DFT results

compound & symmetry & system & functional & shortest I-Ni interatomic distance [Å] & d(I–V_Ni) with the vacancy at the nearest ideal Ni site [Å] \\
\hline
Ni (nickel) & Fm$\bar{3}$m, #225 & one iodine atom captured by a single vacancy, ferromagnetic, I next to 12 Ni & RPBE & 2.61 & 0.00 \\